First-principles data

When B1 Bi1 Pt3 in C2/m, #12 is calculated with r²SCAN, the formation energy per atom is -0.21 eV atom⁻¹. When Bi1 Se5 Sn1 Sr2 in Cmc21, #36 is calculated with r²SCAN+rVV10, the formation energy per atom is -1.25 eV atom⁻¹. When Ca3 Na2 Pu1 S6 in C2/m, #12 is calculated with r²SCAN, the formation energy per atom is -2.06 eV atom⁻¹. When C13H9NO6 in P-1, #2 is calculated with r²SCAN+rVV10, the formation energy per atom is -0.28 eV atom⁻¹. When Ge1 Hf4 Ni1 in I422, #97 is calculated with r²SCAN, the formation energy per atom is -0.47 eV atom⁻¹. When Ca2 Ga1 Ir2 Sn3 in Cm, #8 is calculated with r²SCAN, the formation energy per atom is -0.64 eV atom⁻¹. We ran r²SCAN on Mn4 Ta1 V1 in F-43m, #216 and found that its formation energy per atom is 0.02 eV atom⁻¹. We ran r²SCAN on Au2 Y6 Zn1 in Immm, #71 and found that its formation energy per atom is -0.49 eV atom⁻¹.